HSE predicts that CsTlK2I4 (space group P2/m) has a calculated band gap of 4.25 eV. SCAN predicts that Cu2MnGeSe4 (space group #121) (remark: doubtful: it includes the strain energy of another functional's geometry) has a heat of formation of -0.42 eV atom⁻¹. HSE gives Ta5Mo (space group Cmmm) a density of states within about 0.4 eV of the Fermi energy of 0.939 states/eV per atom and a maximum zone-centre vibrational frequency of the computational cell of 192.0 1/cm. r²SCAN gives strontium titanate (space group #148) ((10-10) plane strained biaxially by +3%) an E_strain of 14.92 meV/atom and a direction-averaged in-plane stress σip (positive for tension) of 5.819 GPa. OFR2 predicts that Li4ZrS4 (space group #121) (remark: doubtful: the cell isn't fully relaxed) has an average volume per atom of 21.3 Å³ per atom. MS-B86bl predicts that sodium nitrate (space group #155) has a heat of formation of -0.79 eV atom⁻¹. Experiment gives NaNO3 (R-3c) a formation enthalpy of -466.68 kJ/mol, or -0.96736 eV/atom (298 K). r²SCAN predicts that Ba2TiTaO6 (space group #225) has an average volume per atom of 13.3 Å³ per atom. r²SCAN gives CsKPbF6 (space group #156) ((0001) plane strained biaxially by -3%) a length of lattice vector a of 6.073 Å, a c of 4.992 Å, a crystal density of 5.136 g/cm3, an average nearest-neighbor distance of 2.257 Å, a minimum first-shell distance around F of 2.071 Å and a maximum distance from F to its first-shell neighbors of 2.079 Å.